Calculated properties

Compound  Space group  Theory  E_mix (ref. SrSb3 and SrAs3, both C2/m) [meV per atom]
monoclinic Sr2Sb5As  Cm  vdW-DF2  10.84